Calculated properties

amorphous Si<sub>3</sub>N<sub>4</sub> film surface with NH<sub>2</sub> and NH site densities of 4.3 and 4.3 nm⁻², respectively, tetraisopropoxohafnium adsorbed on a full inhibitor layer of acetylacetone (enol) (bound by Hacac + NH2* → C5H7O2* + NH3; 3.4 per nm²), simulation cell cross-section 1.16 nm² | ωB97M-V//r²SCAN+rVV10 (remark: not checked against measurements; crowded by its periodic images; one patch of a glass that a learned potential made; the slab has a lower form) | non-dissociative adsorption energy (negative if bound) -1.47 eV
bare Cu(111) surface, bis(cyclopentadienyl)dimethylhafnium adsorbed, simulation cell cross-section 0.88 nm² | RPBE//r²SCAN+rVV10 (remark: not checked against measurements) | non-dissociative adsorption energy (negative if bound) 0.44 eV
bare W(110), tricarbonyl(cycloheptatriene)molybdenum adsorbed on a full inhibitor layer of acetic acid (bound by AcOH → C2H3O2* + ½ H2; 7.4 per nm²), 1.48 nm² cell | r²SCAN+rVV10 (remark: not checked against measurements) | non-dissociative adsorption energy (negative if bound) -0.67 eV
Ru(0001) surface covered by disordered RuO<sub>2</sub> with 3.8 OH/nm² (Ru native-oxide model), HfCl4 adsorbed on a full inhibitor layer of acetic acid (bound by AcOH + OH* → C2H3O2* + H2O; 3.8 per nm²), simulation cell cross-section 1.57 nm² | rev-vdW-DF2//r²SCAN+rVV10 (remark: not checked against measurements; its electronic state is in doubt; one patch of a glass that a learned potential made) | non-dissociative adsorption energy (negative if bound) -1.60 eV
amorphous SiO<sub>2</sub> film surface with an areal OH density of 4.1/nm², Mo(CO)6 adsorbed on a full inhibitor layer of trimethoxy(propyl)silane (bound by Si(nPr)(OMe)3 + H* → SiC5H13O2* + CH4O; 2.8 per nm²), simulation cell cross-section 1.45 nm² | optB88-vdW//r²SCAN+rVV10 (remark: not checked against measurements; one patch of a glass that a learned potential made; the slab has a lower form) | non-dissociative adsorption energy (negative if bound) -0.65 eV
Si0.5Ge0.5(100)-(2×1), with one H on each dimer atom, butanethiol adsorbed, 1.22 nm² cell | rev-vdW-DF2//r²SCAN+rVV10 (remark: not checked against measurements; one random arrangement of the alloy) | non-dissociative adsorption energy (negative if bound) -0.38 eV
amorphous TiO2 with 4.1 OH per nm², tetrakis(dimethylamido)titanium adsorbed on a full inhibitor layer of (dimethylamino)trimethylsilane (bound by SiMe3(NMe2) + H* → SiC3H9* + C2H7N; 3.4 per nm²), 1.46 nm² cell | HSE06-D3(BJ)//r²SCAN+rVV10 (remark: not checked against measurements; one patch of a glass that a learned potential made) | non-dissociative adsorption energy (negative if bound) -0.71 eV
bare Ru(0001), (cyclopentadienyl)tris(dimethylamido)hafnium adsorbed on a full inhibitor layer of trimethylamine (bound by NMe3 → C3H8N* + ½ H2; 3.2 per nm²), 1.57 nm² cell | rev-vdW-DF2//r²SCAN+rVV10 (remark: not checked against measurements) | non-dissociative adsorption energy (negative if bound) -0.71 eV
4H-SiC(0001):H (one Si–H bond per topmost Si), bis(ethylcyclopentadienyl)ruthenium adsorbed, simulation cell cross-section 0.98 nm² | r²SCAN+rVV10 (remark: not checked against measurements; crowded by its periodic images; on the hexagonally stacked one of this polytype's two terraces) | non-dissociative adsorption energy (negative if bound) -0.61 eV
clean TiN(100) surface, tricarbonyl(trimethylenemethane)ruthenium adsorbed on a full inhibitor layer of thiophene (bound by thiophene → C4H3S* + ½ H2; 3.9 per nm²), less one molecule per cell,, simulation cell cross-section 1.78 nm² | rev-vdW-DF2//r²SCAN+rVV10 (remark: not checked against measurements) | non-dissociative adsorption energy (negative if bound) -0.95 eV
hydroxylated ZrO<sub>2</sub>(-111) in the monoclinic phase, with 4.5 bridging OH/nm², H2O adsorbed on a full inhibitor layer of bis(dimethylamino)dimethylsilane (bound by SiMe2(NMe2)2 + H* → SiC4H12N* + C2H7N; 2.3 per nm²), simulation cell cross-section 1.33 nm² | HSE06-D3(BJ)//r²SCAN+rVV10 (remark: r2SCAN+rVV10 missed its lab check on layers' densities and losses) | non-dissociative adsorption energy (negative if bound) -0.94 eV
bare Mo(110) surface, MoO2Cl2 adsorbed on a full inhibitor layer of ethanethiol (bound by EtSH → C2H5S* + ½ H2; 5.9 per nm²), simulation cell cross-section 1.54 nm² | rev-vdW-DF2//r²SCAN+rVV10 (remark: not checked against measurements; it binds more strongly between the inhibitors; the adsorbed precursor is ionized, so this holds only at about one per cell) | non-dissociative adsorption energy (negative if bound) -1.06 eV
bare Rh(111), aniline adsorbed, 0.99 nm² cell | rev-vdW-DF2//r²SCAN+rVV10 (remark: this method missed its lab check on desorption; its electronic state is in doubt; r2SCAN+rVV10's magnetism here may be an artefact) | non-dissociative adsorption energy (negative if bound) -2.84 eV
amorphous HfO<sub>2</sub> film surface with an areal OH density of 6.7/nm², H2O adsorbed on a full inhibitor layer of pyrrole (bound by pyrrole + OH* → C4H4N* + H2O; 3.3 per nm²), simulation cell cross-section 1.19 nm² | optB88-vdW//r²SCAN+rVV10 (remark: r2SCAN+rVV10 missed its lab check on layers' densities and losses; one patch of a glass that a learned potential made) | non-dissociative adsorption energy (negative if bound) -1.01 eV
model native oxide of Cu: Cu<sub>2</sub>O(100), bridging OH coverage 5.6 per nm², (2,4-dimethylpentadienyl)(ethylcyclopentadienyl)ruthenium adsorbed, simulation cell cross-section 1.43 nm² | r²SCAN+rVV10 (remark: not checked against measurements; crowded by its periodic images) | non-dissociative adsorption energy (negative if bound) -1.18 eV
wurtzite CoO(0001) with 5.7 bridging OH per nm² (a model of cobalt's native oxide), MoO2Cl2 adsorbed, 1.40 nm² cell | r²SCAN+rVV10 (remark: not checked against measurements; includes a rearrangement of the surface) | non-dissociative adsorption energy (negative if bound) -3.09 eV
Si(100)-(2×1), with one H on each dimer atom, (cyclopentadienyl)trimethoxohafnium adsorbed, 1.18 nm² cell | optB88-vdW//r²SCAN+rVV10 (remark: not checked against measurements) | non-dissociative adsorption energy (negative if bound) -0.72 eV
hydroxylated hexagonal La2O3(0001), with 10.0 OH per nm², aniline adsorbed, 1.20 nm² cell | ωB97M-V//r²SCAN+rVV10 (remark: not checked against measurements; includes a rearrangement of the surface; the slab has a lower form; the surface has many forms, and lower ones may exist) | non-dissociative adsorption energy (negative if bound) -1.14 eV